Within r2SCAN+rVV10, GdInBr6 (space group C2, #5) is found to have an electron mass within layers of 1.0 m_e, an electron density of states mass of 0.72 m_e, an effective density of conduction states at 300 K of 1.5e+19 per cm³, a distance to the next conduction band of its spin of 0.22 eV, a distance to the conduction bottom of the other spin of 0.04 eV and a hole mass of 2.1 m_e.

Within r2SCAN+rVV10, (H3O)UO2(HSeO3)(SeO4) (space group P21/c, #14) is found to have an electron mass within layers of 40 m_e, an electron density of states mass of 24 m_e, an effective density of conduction states at 300 K of 2.9e+21 per cm³, a distance to the next conduction band of 0.00 eV, a hole mass of 12 m_e and a hole mass within layers of 9.4 m_e.